Calculated properties

Formula; System; Method; Remark; Result
bare amorphous InGaZnO4; "surface Zn atom (bonded to 3 O, and to N of the adsorbate; 1.0 Å below the adsorbate-free surface's top heavy atom) beside the adsorbed product of the step Hf(NMe2)3* → Hf(NMe2)2* + NMe2* (earlier: Hf(NMe2)4 dissociates at its bond to NMe2), coverage 0.86 per nm²"; HSE06 ΔSCF on r²SCAN+rVV10 geometries; "its lab check passed, but had no case like this; one small patch, and a learned potential made the glass; the product may have lower forms"; Zn 2p3/2 core-level shift with respect to the substrate line 0.37 eV
hydroxylated (0001) surface of wurtzite ZnO with 5.6 bridging OH groups per nm²; "surface Zn atom (bonded to 3 O, and to O of the adsorbate; 1.4 Å below the adsorbate-free surface's top heavy atom) beside the adsorbed product of the step O-GaMe2* + H2O → O-GaMe(OH)* + CH4 (earlier: GaMe3 binds at O-H and loses Me as CH4), areal coverage of 0.92 per square nanometer"; r²SCAN ΔSCF on r²SCAN+rVV10 geometries; "its lab check passed, but had no case like this; the slab has an unscreened polarization field; the slab's own field lowers the top's lines by roughly 0.2 eV against the substrate's; the product may have lower forms"; "Zn 2p3/2 core-level shift with respect to the substrate line -0.04 eV; Zn 2p3/2 CLS in the initial-state approximation, relative to the substrate peak -0.22 eV"